BaY4Ge5 (010) (Cmcm) by r2SCAN -> work function 2.5 eV
SrCa2N2 (Pbcn) by r2SCAN+U -> density 3.51 g/cm³, energy above competing phases 60 meV/atom